Calculations on the (0 1 0) surface plane of orthorhombic ordered W₀.₅Mo₀.₅ [Cmmm] (9.0 Å thick film) with r²SCAN yield a work function Φ of 4.78 eV.
Calculations on a substitutional bismuth impurity at the selenium site (BiSe) (next to 1 Sn and 2 Ti) in a sheet of TiSnSe₄ (6.25% Bi doping) with GGA-PBEsol (remark: doubtful) yield a work function Φ of 5.21 eV.